Calculated properties

Formula & Space group & System & Theory & γ_surf [J m⁻²] \\
\hline
AlGaIn₃Sb₅(112̄0) & R3m & 9.0 Å thick & PET-OMat-S (machine-learned potential) & 0.37 \\